Computed values

Ca on Ga's site next to N on O's site in β-Ga2O3 [C2/m] (charge +3, spin 1/2, on the O site with 3 Ga at a mean 1.91 Å and the Ga site with 6 O at a mean 2.00 Å, about C1 symmetry, nucleus: O with 1 N at 1.36 Å and 2 Ga at 2.02 to 2.15 Å, 1.36 Å from the atom with the most spin) was studied in PBEsol on HSE06 geometries (remark: the sign means little, as η is near 1), where its ¹⁷O quadrupole coupling constant equals -11.1 MHz.

Within r2SCAN on HSE06 geometries, Y on Ti's site in rutile TiO2 [P42/mnm] (charge 0, spin 1/2, about C1 symmetry, nucleus: O with 3 Ti at 2.11 to 2.17 Å, with the most spin) is found to have a ¹⁷O quadrupole coupling constant of -12.2 MHz and a spin-up minus spin-down electron count in the atom's Voronoi cell of 0.792 electrons.

C on Al's site next to Ca on Al's site in α-Al2O3 [R-3c] (charge -1, spin 1/2, about C1 symmetry, nucleus: O with 3 Al at 1.78 to 1.85 Å, 2.48 Å from the atom with the most spin) was studied in r2SCAN on HSE06 geometries, where its ¹⁷O quadrupole coupling constant equals 3.64 MHz and its spin-up minus spin-down electron count in the atom's Voronoi cell equals 0.029 electrons.

Within r2SCAN on HSE06 geometries, the silicon–silicon complex (SiZr–SiZr) in monoclinic ZrO2 (charge +1, spin 1/2, about C1 symmetry, nucleus: O with 4 Zr at 2.15 to 2.37 Å, 2.5 Å from the atom with the most spin) is found to have a ¹⁷O quadrupole coupling constant of -0.89 MHz and a spin-up minus spin-down electron count in the atom's Voronoi cell of 0.047 electrons.

A vanadium dopant on a lanthanum site in A-type La2O3 (charge +1, spin 1/2, about Cs symmetry, nucleus: O with 1 V at 1.86 Å and 3 La at 2.56 to 2.62 Å, 1.86 Å from the atom with the most spin) was studied in r2SCAN on HSE06 geometries, where its ¹⁷O quadrupole coupling constant equals -1.65 MHz and its spin-up minus spin-down electron count in the atom's Voronoi cell equals 0.046 electrons.

Within r2SCAN on HSE06 geometries, a rhodium dopant on a germanium site (RhGe) in rutile GeO2 (charge 0, spin 1/2, about D2h symmetry, nucleus: O with 3 Ge at 1.87 to 1.92 Å, 3.46 Å from the atom with the most spin, mean of 4 alike) is found to have a ¹⁷O quadrupole coupling constant of 7.77 MHz and a spin-up minus spin-down electron count in the atom's Voronoi cell of 0.002 electrons.

A vanadium dopant on a gallium site in InGaZnO4 [P2/m] (Ga and Zn ordered in rows, charge 0, spin 1, about Cs symmetry, nucleus: O with 1 Ga at 1.88 Å, 1 V at 1.93 Å and 1 Zn at 2.00 Å, 1.93 Å from the atom with the most spin, mean of 2 alike) was studied in r2SCAN on HSE06 geometries, where its ¹⁷O quadrupole coupling constant equals 4.57 MHz and its spin-up minus spin-down electron count in the atom's Voronoi cell equals 0.025 electrons.

The vacancy–nitrogen complex (VMg–NO) in MgO (charge -1, spin 1, about C2v symmetry, nucleus: O with 6 Mg at 2.09 to 2.11 Å, 3.01 Å from the atom with the most spin, mean of 2 alike) was studied in r2SCAN on HSE06 geometries (remark: the sign means little, as η is near 1), where its ¹⁷O quadrupole coupling constant equals -0.33 MHz.

Al on Hf's site next to Nb on Hf's site in monoclinic HfO2 [P21/c] (charge +1, spin 1/2, about C1 symmetry, nucleus: O with 1 Al at 2.07 Å and 2 Hf at 2.28 to 2.32 Å, with the most spin) was studied in r2SCAN on HSE06 geometries (remark: a lower, rearranged state exists), where its ¹⁷O quadrupole coupling constant equals -12.4 MHz and its spin-up minus spin-down electron count in the atom's Voronoi cell equals 0.775 electrons.

Within r2SCAN on HSE06 geometries, the vacancy–yttrium complex (VO–YZr) in ZrSiO4 [I41/amd] (charge 0, spin 1/2, about Cs symmetry, nucleus: O with 1 Si at 1.61 Å and 2 Zr at 2.23 to 2.25 Å, 1.61 Å from the atom with the most spin) (remark: this charge is never the stable one) is found to have a ¹⁷O quadrupole coupling constant of 3.28 MHz and a spin-up minus spin-down electron count in the atom's Voronoi cell of 0.088 electrons.

The vacancy–aluminum complex (VO–AlSi) in hafnon (HfSiO4) (charge 0, spin 1/2, about Cs symmetry, nucleus: O with 1 Si at 1.65 Å and 2 Hf at 2.15 to 2.24 Å, 3.85 Å from the atom with the most spin) was studied in DD-PBE0 on HSE06 geometries (remark: the sign means little, as η is near 1), where its ¹⁷O quadrupole coupling constant equals 3.52 MHz.

Within r2SCAN on HSE06 geometries, S on O's site next to Sn on Si's site in α-quartz SiO2 [P3221] (charge -1, spin 1/2, about C1 symmetry, nucleus: O with 2 Si at 1.60 to 1.62 Å, 4.34 Å from the atom with the most spin) is found to have a ¹⁷O quadrupole coupling constant of -4.32 MHz and a spin-up minus spin-down electron count in the atom's Voronoi cell of 0.009 electrons.

The lithium–copper complex (Li_i–Cu_Zn) in ZnO (charge +1, spin 1/2, about C1 symmetry, nucleus: O with 4 Zn at 1.96 to 1.98 Å, 4.87 Å from the atom with the most spin) was studied in r2SCAN on HSE06 geometries, where its ¹⁷O quadrupole coupling constant equals -0.46 MHz and its spin-up minus spin-down electron count in the atom's Voronoi cell equals 0.007 electrons.

Within r2SCAN on HSE06 geometries, the tungsten–aluminum complex (WHf–AlHf) in HfZrO4 [Pc] (polar orthorhombic phase, Hf and Zr in alternate (001) planes, charge 0, spin 1/2, about C1 symmetry, nucleus: O with 1 Al at 2.07 Å, 2 Zr at 2.16 to 2.35 Å and 1 W at 2.23 Å, 2.23 Å from the atom with the most spin) is found to have a ¹⁷O quadrupole coupling constant of -1.28 MHz and a spin-up minus spin-down electron count in the atom's Voronoi cell of 0.031 electrons.

An antimony dopant on an yttrium site (SbY) in cubic Y2O3 (charge -3, spin 1/2, on the Y site with 6 O at a mean 2.28 Å, about C2 symmetry, nucleus: O with 1 Sb at 2.15 Å and 3 Y at 2.15 to 2.18 Å, 2.15 Å from the atom with the most spin, mean of 2 alike) was studied in r2SCAN on HSE06 geometries (remark: this charge is never the stable one), where its ¹⁷O quadrupole coupling constant equals -2.28 MHz and its spin-up minus spin-down electron count in the atom's Voronoi cell equals 0.093 electrons.

The nitrogen–nitrogen complex (NO–NO) in rutile SnO2 (charge -1, spin 1/2, about Cs symmetry, nucleus: O with 3 Sn at 2.06 to 2.07 Å, 2.95 Å from the atom with the most spin, mean of 2 alike) was studied in r2SCAN on HSE06 geometries, where its ¹⁷O quadrupole coupling constant equals 6.26 MHz and its spin-up minus spin-down electron count in the atom's Voronoi cell equals 0.013 electrons.